Computed values

crystal & symmetry & functional & mean interband ε2 from 800 to 2500 nm \\
\hline
Zr2WPt & P4/mmm & r²SCAN & 40 \\
Au$_4$Zn$_3$ & R-3, No. 148 & r²SCAN & 28 \\